| Compound | Symmetry | Case | Functional | Remark | Result |
|---|---|---|---|---|---|
| ZrSi3S8 | P-3m1, No. 164 | - | rVV10 | - | G_VRH 23.21 GPa; VRH-averaged elastic modulus E 58.69 GPa; elastic stiffness constant C11 142.4 GPa; elastic stiffness constant C12 47.45 GPa; elastic stiffness constant C13 11.04 GPa; elastic stiffness constant C33 38.46 GPa |
| gamma-pentaniobium trisilicide | - | Re-on-Si substitution (Re_{Si}), substituted fraction x = 1/12 | r2SCAN meta-GGA | - | density of states within about 0.4 eV of the Fermi energy 0.659 states/eV per atom |
| Gd6AsO8 | Cm, No. 8 | dopants on nearby sites | DFT (PBEsol) | - | minimum As–As separation 2.418 Å |
| double perovskite Sr2IrCuO6 | - | Cd-on-Cu substitution (Cd_{Cu}), substituted fraction x = 1/5 | DFT (PBEsol) | not the ground state | density of states within about 0.4 eV of the Fermi energy 0.493 states/eV per atom; spin polarisation in the vicinity of the Fermi level 16.20 %; net spin magnetic moment per cell 15.78 μ_B; largest local magnetic moment (spin contribution) 1.056 μ_B |
| Sc2GaAl3N6 | P4mm | Ti substituting for Sc (site 1 of 2), 1 in 8 | DFT-LDA | doubtful: it includes the strain energy of another functional's geometry | substitution energy 0.31 eV |
| TaCu3Zn2 | P4/mmm, No. 123 | neutral antisite Cu on the Ta sublattice (Cu_{Ta}), 24-atom simulation cell, with respect to the elemental phases | r²SCAN+SOC | doubtful | defect formation energy 0.91 eV |
| Sn7Ge4Si3 | Cm, No. 8 | As-on-Ge substitution (As_{Ge}) (next to 3 Ge and 1 Sn), substituted fraction x = 1/12 | r²SCAN+D3(BJ)-ATM | - | substitution energy 0.34 eV |
| SrTiSi2O7 | Cmcm, No. 63 | - | r²SCAN-L | - | theoretical maximum gap around the Fermi energy 3.913 eV; theoretical electronic gap between occupied and empty levels 3.913 eV |
| BaTa4O6 | P4/mmm, No. 123 | Zr-on-Ba substitution (Zr_{Ba}), substituted fraction x = 1/4 | DFT (PBEsol) | - | substitution energy 4.31 eV |
| Ba6IrPt (11-20) surface | R-3, No. 148 | thickness t = 11.4 Å | HSE06 hybrid DFT | doubtful: it includes the strain energy of another functional's geometry | E_surf 0.44 J/m2 |
| SrCuBi | R3m | - | PET-OMat-S (machine-learned potential) | - | compression modulus 35 GPa |
| Ti2CoAl (11-20) surface | R3m, No. 160 | thickness t = 4.3 Å | DFT (PBEsol) | - | net magnetization 0.16 μB/atom |
| Ga5PAs2Sb2 (010) surface | Cm, No. 8 | thickness t = 6.1 Å | HISS | - | electron affinity χ 4.63 eV |
| BaPd2InGe (100) surface | P4/nmm, No. 129 | thickness t = 9.0 Å | HSE06 hybrid DFT | doubtful | density of states within about 0.2 eV of the Fermi energy 0.609 states/eV per atom |
| K2PdSSe | Cm, No. 8 | - | r2SCAN meta-GGA | - | E_form -1.07 eV/atom |
| Ga4Al4P7As | R3m, No. 160 | Si-on-Al substitution (Si_{Al}) (site 4 of 4), substituted fraction x = 1/12 | CAM-B3LYP | - | theoretical maximum gap around the Fermi energy 2.336 eV; theoretical electronic gap between occupied and empty levels 0.000 eV |